Simulation summary

substitutional nitrogen impurity (N_O) in amorphous InGaZnO4 prepared by melt quenching at 3 K/ps, avg. over sites; HISS (remark: a learned potential made the glass; not checked against measurements, and a related check on crystals missed; a single hole may be bound too weakly); E_CBM - E(+/0) 1.48 eV; E_CBM - E(0/-) 1.25 eV; E(+/0) - E_VBM 2.04 eV; E(0/-) - E_VBM 2.27 eV